Task: estimate the r²SCAN result for a random mixed crystal of PtxAg1−xS (x = 0.933) in P4_2/mmc, No. 131.
Answer: ΔH_f -0.50 eV per atom

Q: What does r²SCAN give for the (110) surface of dicalcium aluminate in Ima2, No. 46 (terminated by a half-occupied layer of Al, with CaO beneath)?
A: The surface energy averaged over both terminations is 1.50 J m⁻², the bulk CBM minus lowest unoccupied surface-state energy is 1.49 eV and the azimuthally averaged mean surface stress (tensile > 0) is -0.7 N/m.

Task: estimate the r2SCAN with HSE06 band edges result for interstitial V in LaVO4 in P21/c.
Answer: trap level E_t − E_v (4+/5+) 1.50 eV, trap depth E_c − E_t (4+/5+) 3.65 eV, trap level E_t − E_v (3+/4+) 2.18 eV, trap depth E_c − E_t (3+/4+) 2.97 eV, trap level E_t − E_v (2+/3+) 2.58 eV and trap depth E_c − E_t (2+/3+) 2.57 eV

Q: What does r2SCAN+U give for the (110) surface of CrGeO6Sb in P4_2nm, No. 102 (terminated by 3 O, with Cr2Ge2Sb2O6 beneath)?
A: The calculated surface bandgap E_g is 0.72 eV.

Task: estimate the r²SCAN result for the (10-12) surface of intermetallic TiPtGa in P6_3/mmc, No. 194 (PtGa-terminated, with 2 Ti beneath).
Answer: sphere-integrated magnetisation of the outermost titanium atoms 0.65 μ_B

Task: estimate the HSE result for diffusion of sulfur-site nitrogen via sulfur vacancies in bulk 2H-molybdenum disulfide (q = -1, unpaired electrons: 2).
Answer: 2D migration barrier in the (0 0 1) plane 2.68 eV and highest saddle-point energy for solute jumps 2.68 eV

Q: What does r²SCAN give for the (010) surface of bismuth oxysulfide in Pnnm, No. 58 (terminated by a half-occupied layer of S, with Bi beneath, from the bulk band edges)?
A: The E_vac − E_VBM is 5.68 eV.

Q: What does r²SCAN give for the (0001) surface of Y10Sn3Sb3 in P-62m (ending in half a plane of Y over Y3Sb3)?
A: The electron work function is 2.82 eV.